Simulation summary

HfPt2S2Se4 (C2/m), sheet, 1 layer
functional: rev-vdW-DF2
electron effective mass m*: 0.65 m_e

Y5AgZn2 (Fmmm), La substituting for Y (15-fold site), 1 in 20
functional: HSE06 hybrid DFT
DOS within ~0.4 eV of EF: 0.845 states/eV per atom

TiGeO4 (I-4m2, #119)
functional: DFT (PBEsol)
volume per atom: 11.1 Å³/atom

In2AlPAs2 (P3m1, #156), antimony substitutional on arsenic (SbAs) (site 3 of 4), sublattice concentration 1/16
functional: MS-B86bl
calculated widest band gap in the vicinity of the Fermi level: 0.482 eV
calculated energy gap between occupied and unoccupied states: 0.482 eV